Simulation summary

## 2H-WSe₂, Zn dopant on a W site (Zn_W)
HSE06 results
distance from the Zn atom to its nearest neighbour, Se (charge 0): 2.58 Å
displacement of the Zn atom from the lattice site (charge 0): 0.14 Å
distance from the Zn atom to its nearest neighbour, Se (charge -1): 2.56 Å
displacement of the Zn atom from the lattice site (charge -1): 0.12 Å
distance from the Zn atom to its nearest neighbour, Se (charge -2): 2.56 Å
displacement of the Zn atom from the lattice site (charge -2): 0.08 Å

## cristobalite-like GeSe₂ (space group I-42d), Zn dopant on a Ge site (Zn_Ge)
DD-RSH-CAM results
distance from the Zn atom to its nearest neighbour, Se (charge 0): 2.32 Å
displacement of the Zn atom from the lattice site (charge 0): 1.10 Å
distance from the Zn atom to its nearest neighbour, Se (charge -2): 2.44 Å
displacement of the Zn atom from the lattice site (charge -2): 0.01 Å

## orthorhombic GeSe, Zn dopant on a Ge site (Zn_Ge)
HSE06 results
distance from the Zn atom to its nearest neighbour, Se (charge 0): 2.38 Å
displacement of the Zn atom from the lattice site (charge 0): 0.82 Å
distance from the Zn atom to its nearest neighbour, Se (charge -2): 2.60 Å
displacement of the Zn atom from the lattice site (charge -2): 0.43 Å

## As₂Se₃ (space group C2/m), Zn dopant on an As site (Zn_As), at the 4i position with 6 Se nearest neighbours at 2.68 Å on average
DD-RSH-CAM results
distance from the Zn atom to its nearest neighbour, Se (charge -1): 2.49 Å
displacement of the Zn atom from the lattice site (charge -1): 0.53 Å